Calculated properties

| Crystal | Theory | Remark | Result |
|---|---|---|---|
| cubic CsF(110)/hexagonal Ba₄Ta₂O₉(10-10) | r2SCAN+rVV10 | - | work of separation W_sep 0.755 J/m^2; shortest film–substrate distance 2.65 Å; interface dipole -0.709 eV |
| rhombohedral PdCoO₂(01-15)/cubic ZrN(100) | r2SCAN+rVV10 | - | work of separation W_sep 2.84 J/m^2; shortest film–substrate distance 2.07 Å; contact potential 3.58 eV |
| cubic CdS(111)A/rhombohedral ZnGeO₃(0001) | r2SCAN+rVV10 | - | work of separation W_sep 0.874 J/m^2; shortest film–substrate distance 2.36 Å; interface dipole -0.136 eV |
| cubic ZnS(110)/cubic BeSe(110) | r2SCAN+rVV10 | - | work of separation W_sep 1.49 J/m^2; shortest film–substrate distance 2.08 Å; interface dipole -0.154 eV |
| cubic PbS(100)/cubic AgBr(100), coincidence cell 2 | r2SCAN+rVV10 | - | work of separation W_sep 0.530 J/m^2; shortest film–substrate distance 2.62 Å; interface dipole -1.06 eV |
| cuprite Cu₂O(110)/tetragonal Ba₂ZrO₄(001) | r2SCAN+rVV10 | - | work of separation W_sep 1.65 J/m^2; shortest film–substrate distance 1.77 Å; interface dipole 2.12 eV |
| cubic SrCl₂(111)/rhombohedral Ca₂PI(0001) | r2SCAN+rVV10 | - | work of separation W_sep 0.457 J/m^2; shortest film–substrate distance 2.94 Å; interface dipole -0.770 eV |
| Fm-3m CaSe(100) on R-3m RbHoSe2(0001) | r2SCAN+rVV10 | - | work of separation W_sep 0.156 J/m^2; shortest film–substrate distance 3.60 Å; interface dipole 0.492 eV |
| TaN(10-10) (P-62m)/cubic ZnGa₂O₄(111) | r2SCAN+rVV10 | this method failed a lab check: work of separation | work of separation W_sep 3.78 J/m^2 |
| cubic NaBr(100)/cubic ZnSe(100), coincidence cell 2 | r2SCAN+rVV10 | - | work of separation W_sep 0.447 J/m^2; shortest film–substrate distance 2.93 Å; interface dipole -1.11 eV |
| tetragonal Ti₅Si₄(100)/cubic BAs(111)B, coincidence cell 3 | r2SCAN+rVV10 | this method failed a lab check: work of separation | work of separation W_sep 2.85 J/m^2 |
| Ag(111)/TiO₂(101) (rutile type) | r2SCAN+rVV10 | this method failed a lab check: a work of adhesion's change between two substrates | work of separation W_sep 0.750 J/m^2; work of adhesion (lesser of the work of separation and twice the metal surface energy) 0.753 J/m^2; contact angle (CA) 113 degrees |